Calculated properties

aqueous half-reaction [RuO2F2(H2O)2] + 2 H⁺ + 2 e⁻ ⇌ [RuF2(OH)2(H2O)2]; ωB97M-V/SMD//B3LYP-D4 with 12 explicit outer waters (remark: the method's mean absolute error on like measurements is 0.19 V); standard reduction potential vs SHE: 1.57 V
2-electron reduction of aqueous [SnCl3(OH)2(H2O)]⁻ to [SnCl3]⁻ with uptake of 2 H⁺ and loss of 3 H2O; PBE0-D3(BJ)/SMD//B3LYP-D4 with no outer waters (remark: the same calculation in ωB97M-V/SMD missed its lab check; the method's mean absolute error on like measurements is 0.38 V); standard reduction potential vs SHE: 0.56 V
aqueous half-reaction [Cu(C2H7NO)2(H2O)2]²⁺ + e⁻ ⇌ [Cu(C2H7NO)2]⁺ + 2 H2O, ligand, in any protonation state: ethanolamine; LC-ωPBE-D3(BJ)/SMD//B3LYP-D4 with no outer waters and a literature proton hydration energy (remark: the same calculation in ωB97M-V/SMD missed its lab check; the method's mean absolute error on like measurements is 0.44 V); standard reduction potential vs SHE: 0.53 V
aqueous half-reaction [Ni(OH)(H2O)5]²⁺ + H⁺ + e⁻ ⇌ [Ni(H2O)6]²⁺; LC-ωPBE-D3(BJ)/SMD//B3LYP-D4 with no outer waters (remark: the same calculation in ωB97M-V/SMD missed its lab check; the method's mean absolute error on like measurements is 0.44 V; a ligand is largely a radical, so the oxidation state is only formal); standard reduction potential vs SHE: 2.79 V